Simulation summary

β-Si₃N₄ in P6₃/m, Ptᵢ, charge -2 | r2SCAN | Bader charge of Si (mean over 3 atoms 2.5 Å from the defect's centre) 2.97 e | Bader charge of N (mean over 3 atoms 2.7 Å from the defect's centre) -2.28 e | Bader charge of N (mean over 6 atoms 3.0 Å from the defect's centre) -2.30 e | Bader charge of Si (mean over 3 atoms 3.1 Å from the defect's centre) 3.07 e | Bader charge of N (mean over 2 atoms 4.3 Å from the defect's centre) -2.29 e
Si(100)-(2×1) with the dangling bond of every dimer atom saturated by one H, surface Si atom (bonded to H and 2 Si, and to O of the adsorbate; 0.1 Å above the adsorbate-free surface's top heavy atom) beside reacted acetic acid (inserted into a surface Si-Si bond), coverage 0.85 per nm² | r2SCAN on r2SCAN+rVV10 geometries (remark: other products may be lower) | Bader charge of Si (ground state) 1.52 e | Bader charge of Si (with the core hole, counting its charge) 0.47 e
dried amorphous SiO2, with strained, exposed Si and 1.4 free OH per nm², surface Si atom (bonded to 4 O, and to N of the adsorbate; 1.5 Å below the adsorbate-free surface's top heavy atom) beside intact adsorbed benzotriazole, coverage 0.69 per nm² | r2SCAN on r2SCAN+rVV10 geometries (remark: one small patch, and a learned potential made the glass; the surface is metastable, as it has a lower form) | Bader charge of Si (ground state) 3.21 e | Bader charge of Si (with the core hole, counting its charge) 3.31 e
bare NiSi(010), in the setting Pnma, whose b is the shortest axis, surface Si atom (bonded to 4 Ni and Si, and to Ta of the adsorbate; level with the adsorbate-free surface's top heavy atom) beside reacted TaCl5 (split into Cl3Ta (on Ni and Si) and 2 × Cl (on Si)), coverage 0.89 per nm² | r2SCAN on r2SCAN+rVV10 geometries (remark: the thin slab distorts; the surface is metastable, as it has a lower form; other products may be lower) | Bader charge of Si (ground state) 0.21 e | Bader charge of Si (with the core hole, counting its charge) -0.53 e
AlTiN₂ in I4₁/amd, V_N-mediated Si_N diffusion, an ordered alloy | r2SCAN | Bader charge of Si (in the lowest state) -2.14 e | magnetic moment of Si (in the lowest state) 0.0 μB | relaxation volume (in the lowest state) 14.5 Å³ | shortest Si-Al distance (in the lowest state) 2.19 Å | shortest Si-Ti distance (in the lowest state) 2.28 Å
uncovered (111) face of CoSi₂ with a terminal silicon–cobalt–silicon trilayer, surface Si atom (bonded to 3 Co and 2 Si, and to O of the adsorbate; level with the adsorbate-free surface's top heavy atom) beside reacted acetic acid (split into C2H3O (on Co and Si) and OH (on Si)), coverage 0.91 per nm² | r2SCAN on r2SCAN+rVV10 geometries (remark: other products may be lower) | Bader charge of Si (ground state) 1.27 e | Bader charge of Si (with the core hole, counting its charge) 0.46 e
aminated monoclinic HfO₂(001) with 3.8 × 10¹⁴ cm⁻² bridging NH₂ and 3.8 × 10¹⁴ cm⁻² bridging OH, Si atom (in C3H9Si; bonded to 3 C, and to N of the surface) of the adsorbed product of the step N-H* + SiMe3(NMe2) → N-SiMe3* + HNMe2, coverage 0.95 per nm² | r2SCAN on r2SCAN+rVV10 geometries (remark: the surface is metastable, as it has a lower form; the product may have lower forms) | Bader charge of Si (ground state) 2.87 e | Bader charge of Si (with the core hole, counting its charge) 2.14 e | adsorbate's gain of Bader electrons with the core hole (which overstates the charge transfer) 0.31
bare Ir(111), Si atom (in Cl2Si; bonded to 2 Cl, and to 3 Ir of the surface) of reacted SiH2Cl2 (split into Cl2Si (on Ir) and 2 × H (on Ir)), coverage 0.98 per nm² | r2SCAN on r2SCAN+rVV10 geometries (remark: other products may be lower) | Bader charge of Si (ground state) 2.25 e | Bader charge of Si (with the core hole, counting its charge) 1.10 e | adsorbate's gain of Bader electrons with the core hole (which overstates the charge transfer) 1.71
Mo(110)/a-SiO₂/Mo(110) MIM structure with 1.8 added oxygen atoms per nm², Si atom (bonded to 3 O at 1.66 to 1.72 Å and 1 Mo at 2.63 Å; 2.3 Å into the amorphous SiO2 from the electrode's outer plane) in a stack | r2SCAN (remark: one small model of the interface; the stack has a lower, rebuilt form) | Bader charge of Si (ground state) 2.06 e | gain of electrons on the atom with a core hole (in the bands within about 1 eV of the Fermi level) 0.05
Ge in P63/mmc, Si on Ge's site at the I3 (T2) stacking fault on (0001), charge 0 | r2SCAN (VASP) | Bader charge of Si (on the site nearest the fault plane) 0.3 e | shortest Si-Ge distance (on the site nearest the fault plane) 2.412 Å | displacement of Si off its site (on the site nearest the fault plane) 0.00 Å | Bader charge of Si (far from the fault) 0.3 e | shortest Si-Ge distance (far from the fault) 2.412 Å | displacement of Si off its site (far from the fault) 0.00 Å
HfSiO₄ in I4₁/amd, V_O-V_O associate, charge 0 | r2SCAN (remark: the vacancy's electrons may be shared out unevenly) | Bader charge of Si (one atom 0.9 Å from the defect's centre) 0.86 e | Bader charge of Hf (one atom 1.9 Å from the defect's centre) 2.46 e | Bader charge of O (mean over 2 atoms 2.4 Å from the defect's centre) -1.47 e | Bader charge of O (mean over 2 atoms 2.5 Å from the defect's centre) -1.49 e | Bader charge of O (mean over 2 atoms 3.1 Å from the defect's centre) -1.49 e | Bader charge of Hf (mean over 2 atoms 3.3 Å from the defect's centre) 2.59 e
4H-SiC, V_C-V_C associate, 4H polytype, charge +2, on the C site with 4 Si at 1.89 Å and the C site with 4 Si at 1.88 to 1.90 Å | r2SCAN (remark: the vacancy's electrons may be shared out unevenly) | Bader charge of Si (one atom 1.3 Å from the defect's centre) 1.08 e | Bader charge of Si (one atom 2.1 Å from the defect's centre) 2.08 e | Bader charge of Si (mean over 2 atoms 2.5 Å from the defect's centre) 2.26 e | Bader charge of C (mean over 2 atoms 2.6 Å from the defect's centre) -2.63 e | Bader charge of C (mean over 2 atoms 2.7 Å from the defect's centre) -2.70 e | Bader charge of Si (mean over 2 atoms 3.1 Å from the defect's centre) 2.23 e
hydroxylated α-Al2O3(0001), with 15.3 bridging OH per nm², Si atom (in C3H9Si; bonded to 3 C, and to O of the surface) of the adsorbed product of the step O-H* + SiMe3Cl → O-SiMe3* + HCl, coverage 0.73 per nm² | r2SCAN on r2SCAN+rVV10 geometries (remark: the product may have lower forms) | Bader charge of Si (ground state) 2.91 e | Bader charge of Si (with the core hole, counting its charge) 2.22 e | adsorbate's gain of Bader electrons with the core hole (which overstates the charge transfer) 0.26
gaseous dimethoxydimethylsilane (SiMe2(OMe)2), Si atom (bonded to 2 O and 2 C), isolated molecule | r2SCAN on r2SCAN+rVV10 geometries | Bader charge of Si (ground state) 3.00 e | Bader charge of Si (with the core hole, counting its charge) 2.62 e
Si₀.₅Ge₀.₅(100)-(2×1) with the dangling bond of every dimer atom saturated by one H, surface Si atom (bonded to H, Si and Ge, and to C of the adsorbate; level with the adsorbate-free surface's top heavy atom) beside reacted ZnEt2 (split into C2H5Zn (on Ge) and C2H5 (on Si)), coverage 0.82 per nm² | r2SCAN on r2SCAN+rVV10 geometries (remark: one random arrangement of the alloy; other products may be lower) | Bader charge of Si (ground state) 1.43 e | Bader charge of Si (with the core hole, counting its charge) 0.26 e
sinoite (Si₂N₂O), F_O-V_N associate, charge -2 | r2SCAN | Bader charge of Si (one atom 0.3 Å from the defect's centre) 1.86 e | Bader charge of N (one atom 2.1 Å from the defect's centre) -2.27 e | Bader charge of N (one atom 2.2 Å from the defect's centre) -2.28 e | Bader charge of Si (one atom 2.2 Å from the defect's centre) 1.92 e | Bader charge of Si (one atom 2.4 Å from the defect's centre) 2.05 e | Bader charge of N (one atom 3.1 Å from the defect's centre) -2.29 e